Calculated properties

We ran r2SCAN on the radium aluminum germanide RaAl2Ge2 [No. 129] and found that its calculated band gap is 0.00 eV.